Simulation summary

compound; symmetry; method; remark; alloy formation enthalpy from the P-1 parent compounds CsGaCl3 and CsGaBr3 [meV atom⁻¹]
Cs2Ga2Br3Cl3; P1, no. 1; DFT-PBEsol; doubtful: the cell and its end members may not have kept one structure; 0.626